{"compound": "tetragonal Al₄Cu₅", "space_group": "No. 139", "system": "(110) slab, 5.6 Å film", "method": "PET-MAD-S 1.6 (machine-learned potential)", "surface energy [J/m²]": 1.43}
{"compound": "Ta7NbN4", "space_group": "P3m1", "system": "C substituting for N (site 4 of 4), 1 in 16", "method": "GGA-PBEsol", "density of states within about 0.4 eV of the Fermi level [states/eV per atom]": 0.387}
{"compound": "Nb8As3P5", "space_group": "Amm2", "system": "neutral P vacancy (site 1 of 4), 32-atom cell, from the pure elements", "method": "r²SCAN", "formation energy [eV]": 4.41}
{"compound": "orthorhombic CuSr₂O₃", "space_group": "No. 71", "system": "gallium on the copper site (Ga_Cu), 1 in 5", "method": "GGA-PBEsol", "remark": "doubtful: the average over energy may be far from the value at the Fermi level itself, and can even change the other way", "density of states within about 0.4 eV of the Fermi level [states/eV per atom]": 0.145}